[derived from DFT (r²SCAN)] wurtsalt ZrZnN2 (P3m1, trigonal): r²SCAN bandgap before the G₀W₀ correction = 2.48 eV
[derived from DFT (r²SCAN)] ErPSe4 (P-1, triclinic) (remark: 4f levels left out): r²SCAN bandgap before the G₀W₀ correction = 1.60 eV